{"compound": "bare W(110)", "system": "reaction HfCp(NMe2)3 → C11H22HfN3* + H* (by C-H scission; HfCp(NMe2)3 = (cyclopentadienyl)tris(dimethylamido)hafnium) at a full inhibitor layer of (dimethylamino)trimethylsilane (bound by SiMe3(NMe2) → SiC5H14N* + ½ H2; 2.0 per nm²), 1.48 nm² cell", "method": "optB88-vdW//r2SCAN+rVV10", "remark": "not checked against measurements; the inhibitors move aside, over an unknown barrier", "transition-state energy relative to the separated reactants [eV]": 0.47, "surface reaction barrier starting from the adsorbed state [eV]": 1.38, "inhibitor-induced shift in transition-state energy (inhibited minus uninhibited surface, each at its best site) [eV]": 2.99, "ΔE_rxn (separated reactants → adsorbed products) [eV]": -0.42}
{"compound": "reaction CH₂C(CH₂)CHO* + O* → CH₂C(CH₂)CO* + OH* on the Ru(0001) surface", "method": "rev-vdW-DF2", "remark": "not checked against measurements", "reaction energy at infinite separation of the adsorbed species [eV]": 0.55}